First-principles data

## 6R-CaGe2 (space group R-3m), (11-20) surface, 4.0 Å film
DFT (PBEsol) results
E_vac − EF: 3.89 eV